Task: estimate the RPBE result for trivalent Si center back-bonded to two Si atoms and one O atom near the Si(001)/HfSiO4 interface (0.7 Å into the Si from interface 1, the upper (001) face of Si against HfSiO4, total charge 0, reaction: Si• + H2O → Si-OH + H) (remark: one path at one site in one model; the start was held apart, and is no minimum; the released atom ends up bonded, not free; the path dips below its start; not checked against measurements).
Answer: EIS − E(DB⁰) − E(H2O, gas) 0.46 eV

Q: What does rev-vdW-DF2 give for an ordered monolayer of the thiol C12H10S (R-SH → RS* + ½ H2, R = biphenyl-4-yl) on bare NiAl(110) (3.46 molecules per nm², 2 per cell) (remark: not checked against measurements)?
A: The energy of reaction per attached molecule starting from the unfunctionalised substrate and the gas (negative if downhill) is -1.75 eV, the monolayer formation energy per unit area from the uncoated surface and the gas (negative if favourable) is -6.1 eV/nm² and the substrate work function before coating is 4.91 eV.

Q: What does harmonic transition-state theory on rev-vdW-DF2 give for the reaction Rh(acac)3* → Rh(CH3C(O)CC(CH3)O)(acac)2* + H* on Al/Rh-terminated RhAl(110) (acac: acetylacetonate) (remark: this method missed its lab check on barriers; the barrier may be far too high, as the path may not begin at the reactant's lowest pose)?
A: The 200 °C forward rate constant, log10(k/s⁻¹) is 1.8, the 300 °C forward rate constant, log10(k/s⁻¹) is 3.8 and the 400 °C forward rate constant, log10(k/s⁻¹) is 5.3.

Task: estimate the DFT-r2SCAN result for N at the Σ17 (530)[001] symmetric tilt grain boundary in bcc W (interstitial, 1.14 solute atoms per nm²).
Answer: minimum N-W distance 2.03 Å, Bader charge on the nitrogen solute -1.62 e and GB expansion along the plane normal, referenced to the clean GB 0.04 Å

Task: estimate the r²SCAN ΔSCF result for an added O atom (bonded to 5 Ti at 2.07 to 2.31 Å; in the electrode's outer plane) at O on N's site (in the electrode's outer plane) in a stack of monoclinic ZrO2(010) between TiN(001) electrodes with 5.5 more O per nm² (remark: atoms' shifts narrowly missed their lab check; one small model of the interface; the shift's zero is unsure by a few tenths of an eV).
Answer: ΔBE(O 1s) vs. the defect-free m-ZrO2(010) mean at 3–5.5 Å from the metal 0.01 eV

Q: What does r²SCAN+rVV10 give for the reaction SiH2Cl* → SiHCl* + H* (decomposition of an adsorbed fragment; the group's H moves to a surface Ge atom that is three or more bonds from its site, and its Si atom bonds to a surface Ge atom that is two bonds from its site) at the two atoms of one dimer (Ge-SiH2Cl and Ge-Cl) on otherwise unpassivated Ge(001)-(2×1) (2.56 nm² cell) (remark: a state with two lone dangling bonds may have a lower, spin-polarized form; other bonds change too; the reference surface relaxed to a lower form)?
A: The zero-point correction to ΔE_rxn is -0.01 eV.

Task: estimate the binary-encounter-Bethe (BEB) theory on G0W0 levels//ωB97X-D3(BJ) result for gaseous MoCpMe2 (name: (cyclopentadienyl)dimethylmolybdenum) (remark: not checked against measurements; a ground state's spin is unsure).
Answer: electron-impact TICS at 50 eV 24.8 Å², electron-impact TICS at 70 eV 25.7 Å², electron-impact TICS at 100 eV 24.6 Å², electron-impact TICS at 200 eV 19.2 Å², electron-impact TICS at 500 eV 11.1 Å² and electron-impact TICS at 1000 eV 6.69 Å²

Q: What does r²SCAN+rVV10 give for a free-standing (111) film of 6 cation layers cut from polar orthorhombic (Pca21) ZrO2 (polar axis c, with 1 × (OH⁻ added on the positive face and H⁺ added on the negative face), doped with 2 Al for Zr and 1 O vacancy per 46 Å² cell, dopants in the outermost cation layer at the polarization's positive face) (remark: not checked against measurements; includes a lasting rearrangement of the host; sensitive to the arrangement of H; the k-mesh can miss a band edge)?
A: The IP of the P+ surface is 7.21 eV, the IP (P⁻ surface) is 6.00 eV, the electron affinity of the positive polar surface is 3.22 eV, the E_vac − E_CBM at the negative polar face is 2.01 eV and the theoretical bandgap energy (counting any surface states) is 4.0 eV.